{"compound": "InCu7O4", "space_group": "C2/m", "system": "[001] axis strained uniaxially by -0.5%", "method": "PBE", "distance from indium to the furthest atom in its first coordination sphere [Å]": 2.536, "average transverse strain [%]": 0.243}